## a-SiO_x with x = 1.75 (simulation cell: Si40O70), reaction Si-Si + H2O → Si-OH + H-Si of one molecule with one Si-Si bond, at one 2.32 Å bond picked for a low transition state and as typical, with the attacked Si bonded to 3 O and 1 Si, and the leaving Si to 3 O and 1 Si at angles of 103°, 111° and 119° to the bond, in the product
r2SCAN+rVV10 results
remark: the glass is a bond-switching model; other bonds change too
partial charge of the attacked silicon from Bader analysis: 3.26 e
Bader charge q(Si) of the leaving atom: 3.16 e
QTAIM charge of the molecule's O atom: -1.51 e
Bader effective charge of the H atom that undergoes transfer: -0.66 e

## Si(OSiH3)2(GeH3)-GeH3 + H2O2 reaction in water (Si–Ge bond oxidation, cluster model of SiGe under native oxide), stepwise oxidation mechanism, 3 additional explicit waters, etchant concentration 1 mol/L
ωB97M-V/C-PCM//B3LYP-D4 results
remark: this method missed its lab check
Gibbs energy change ΔG for forming the prereaction complex from the separated reactants at 25 °C: 42.2 kJ/mol
G_rel of the intermediate (adduct, 25 °C, separated reactants as reference): 79.9 kJ/mol
Gibbs energy of the second transition state relative to the separated reactants (Ge-O forms, Si-Ge breaks, O-O breaks and 2 H transfers, 25 °C): 111.3 kJ/mol
relative Gibbs energy of the post-reaction complex (25 °C, separated reactants as zero): -436.3 kJ/mol

## deprotonation of aqueous C3H6NO3⁻ to give C3H5NO3²⁻ and H⁺, ligand, in any protonation state: L-serinate
LC-ωPBE-D3(BJ)/SMD//B3LYP-D4 with no outer waters and a literature proton hydration energy results
remark: the same calculation in ωB97M-V/SMD missed its lab check; the method's mean absolute error on like measurements is 3.8 log units
−log K_a at 25 °C: 26.8

## an SnS-type monolayer of GeS, at +2% biaxial strain, uniform polarization reversal at fixed lattice
GGA-PBEsol results
remark: not checked against measurements
energy barrier ΔE for ferroelectric switching: 119.74 meV per 4-atom cell

## surface reaction AlH(CH3)F_ads → Al(CH3)F_ads + H_ads on RhAl(110), Al/Rh termination
optB88-vdW//rev-vdW-DF2 results
remark: the same calculation in rev-vdW-DF2 missed its lab check
E_a from the adsorbed reactant: 0.06 eV
transition-state energy relative to the gas-phase reactant: -2.60 eV

## a free-standing (112) film of 8 cation layers cut from tetragonal (P42/nmc) ZrO2, indexed on a 3.6 × 3.6 × 5.2 Å cell, at -3% biaxial strain, bare
HSE06 on r2SCAN+rVV10 geometries results
remark: not checked against measurements; it may have no barrier to the lower form; only metastable; the k-mesh can miss a band edge
average ionization potential of the two surfaces: 6.67 eV
EA (average of both surfaces): 2.11 eV
theoretical VBM–CBM gap (counting any surface states): 4.6 eV

## Lu-doped layered hexagonal GaN (8.33% of cation sites, layers held flat), +2% biaxial strain relative to the wurtzite phase's (0001) plane, one Ga44Lu4N48 SQS cell
HSE06 on r2SCAN+rVV10 geometries results
remark: not checked against measurements
total energy relative to the wurtzite-structure film: 427.7 meV per formula unit

## Ag in Fm-3m, free-standing 1.03 nm diameter [110] nanowire, 14 atoms per repeat
PBEsol on rescaled r2SCAN geometries results
N(E_F): 0.256 states/(eV atom)

## elementary step *RuO → *Ru + *O on Ru(10-15)
harmonic transition-state theory on RPBE//rev-vdW-DF2 results
log₁₀ of the forward rate constant k_f (s⁻¹) at 200 °C: 4.5
log₁₀ of the forward rate constant k_f (s⁻¹) at 300 °C: 6.0
log₁₀ of the forward rate constant k_f (s⁻¹) at 400 °C: 7.1
300 °C reverse rate constant per site at unit coverages, log10(k/s⁻¹): 5.3

## bare Cu(111) surface, reaction BuSH → SBu* + H* (by S-H scission; BuSH = butanethiol), 0.88 nm² slab cell, gas phase at 10 Pa
transition-state theory on rev-vdW-DF2//r2SCAN+rVV10 results
remark: this method missed its lab check on sticking probabilities; assumes that the H is carried off
log10(net TOF / s⁻¹) at 150 °C, without competing reactions: 4.4
log10(net TOF / s⁻¹) at 250 °C, without competing reactions: 4.2
log10(net TOF / s⁻¹) at 350 °C, without competing reactions: 3.8
log10(net TOF / s⁻¹) at 450 °C, without competing reactions: 3.4

## otherwise adsorbate-free GaAs(110) surface, reaction PH2* → PH* + H* (decomposition of an adsorbed fragment; the group's H moves to a surface As atom that is three or more bonds from its site, and its P atom bonds to a surface Ga atom that is two bonds from its site) at two bonded surface atoms (Ga-PH2 and As-H), in-plane supercell area 1.35 nm²
HSE06-D3(BJ)//r2SCAN+rVV10 results
remark: r2SCAN+rVV10 missed its lab check on barriers
reaction barrier: 1.81 eV
E_a,rev: 0.44 eV

## amorphous InGaZnO4 generated with a cooling rate of 3 K/ps, O atom (bonded to 1 In, 2 Ga and 1 Zn; 3.93 Å from the defect) at interstitial H (charge -1; as H on metal; nearest metals In at 1.8 Å, Zn at 1.9 Å, Zn at 2.1 Å, Zn at 2.3 Å and In at 3.2 Å)
r²SCAN results
remark: not checked against measurements; a learned potential made the glass; usually not the lowest form at this charge; includes a lasting rearrangement of the glass; without the cell's charged background, about 0.2 eV higher per unit of positive charge; with the core hole its sign may differ
initial-state O 1s core-level binding energy shift relative to the O average in the defect-free film: 0.35 eV
initial-state oxygen 1s core-electron binding energy minus that of the same atom without the defect: 0.23 eV

## the aqueous equilibrium [Zn(OH)3(H2O)]⁻ ⇌ [Zn(OH)4]²⁻ + H⁺
ωB97M-V/SMD//B3LYP-D4 with no outer waters and a literature proton hydration energy results
remark: this method missed its lab check; the method's mean absolute error on like measurements is 4.1 log units
−log K_a at 25 °C: 15.2
Δ_rG° at 25 °C: 86.8 kJ/mol

## a-InZnO (In:Zn = 1:1), O atom (bonded to 4 In; 3.81 Å from the defect) at interstitial H (charge +1; as a hydroxyl; nearest metals In at 2.6 Å, Zn at 2.6 Å, In at 2.7 Å, In at 2.9 Å and In at 3.0 Å)
r²SCAN results
remark: not checked against measurements; a learned potential made the glass; includes a lasting rearrangement of the glass; without the cell's charged background, about 0.2 eV higher per unit of positive charge; with the core hole its sign may differ
initial-state O 1s core-level binding energy shift relative to the O average in the defect-free film: -0.46 eV
initial-state oxygen 1s core-electron binding energy minus that of the same atom without the defect: 0.19 eV

## AlB2-type ZrB2
optB88-vdW//rev-vdW-DF2 results
remark: not checked against measurements
formation free energy at 200 °C including harmonic vibrational contributions: -0.992 eV per atom
formation free energy at 300 °C including harmonic vibrational contributions: -0.988 eV per atom
formation free energy at 400 °C including harmonic vibrational contributions: -0.983 eV per atom

## amorphous In-Ga-Zn-O (In:Ga:Zn = 3:1:1), In atom (bonded to 5 O; 3.46 Å from the defect) at an O vacancy holding two H (charge 0; as two H on metals; the missing O was bonded to 3 In; nearest metals In at 2.0 Å, In at 2.2 Å, In at 2.5 Å, Zn at 2.6 Å and In at 3.6 Å)
LAK on r2SCAN geometries results
remark: such values missed their lab check, which had only other elements; a learned potential made the glass
¹¹⁵In nuclear quadrupole coupling constant (C_Q): -306 MHz